Computed values

At the r2SCAN meta-GGA level, a neutral Mg-site vacancy (V_Mg) in ZnCdMgS₃ in No. 8 (36-atom cell, μ_i = μ_i(pure element)) shows an energy of formation of 6.28 eV.
According to PET-OMat-S (machine-learned potential), a neutral Si-site vacancy (V_Si) in Co₂GdSi₂ in No. 139 (40-atom cell, μ_i = μ_i(pure element)) has an energy of formation of 3.50 eV.